Calculated properties

Within PBE, the (10-10) face of Co2Pd (P-3m1) (6.8 Å thick film) is found to have an average nearest-neighbor distance of 2.427 Å, a film thickness measured between the outermost atomic centers of 5.417 Å and a closest atom–atom distance of 2.309 Å.